GdAg24InAl6F48 (space group P-1)
functional: r2SCAN
density ρ: 6.06 g/cm³
formation energy with respect to competing phases: 16 meV per atom
cohesive energy of the solid: 3.96 eV per atom

GeMo4Se15Ta4 (space group Cm)
functional: r2SCAN
density ρ: 7.24 g/cm³
formation energy with respect to competing phases: 74 meV per atom
cohesive energy of the solid: 4.74 eV per atom
density of states at the Fermi level: 0.16 per eV per atom

Ga2Ni2Pt7Zn7 (space group Cmmm)
functional: r2SCAN
density ρ: 13.97 g/cm³
formation energy with respect to competing phases: 22 meV per atom
cohesive energy of the solid: 4.17 eV per atom
density of states at the Fermi level: 0.21 per eV per atom

perovskite BaS3Zr (space group Pnma)
functional: r2SCAN+rVV10
density ρ: 4.34 g/cm³
formation energy with respect to competing phases: -32 meV per atom
cohesive energy of the solid: 5.65 eV per atom

TlCuZn7Be7S16 (space group R3m)
functional: r2SCAN
density ρ: 3.84 g/cm³
formation energy with respect to competing phases: 75 meV per atom
cohesive energy of the solid: 3.75 eV per atom

Ag7F48GdInMn7 (space group P1)
functional: r2SCAN+U
density ρ: 4.60 g/cm³
formation energy with respect to competing phases: 15 meV per atom

AsCa8O48Ru8Sr8Y7 (space group P1)
functional: r2SCAN
density ρ: 5.18 g/cm³
cohesive energy of the solid: 5.75 eV per atom

Ni13O16Rh2 (space group R-3m)
functional: r2SCAN+U
density ρ: 6.87 g/cm³
formation energy with respect to competing phases: 33 meV per atom